Computed values

When the band of the Si-O stretch of O bonded to Mg and Si (the higher in wavenumber of 2 such; one mode per cell) at the reacting site before the step Mg-O-H* + HfCl4 → Mg-O-HfCl3* + HCl (earlier: MgCp2 binds at O-H and loses Cp as CpH, then H2O replaces the grafted group's Cp with OH, releasing CpH) on OH-terminated α-cristobalite SiO₂(101) with 4.9 single Si-OH groups per nm² (1.6 nm² cell) is calculated with DFT-PBEsol (remark: not checked against measurements; other bonds also changed, which the equation doesn't show; rough, from few k-points), the in-plane infrared intensity I_x + I_y per cell is 110 km/mol.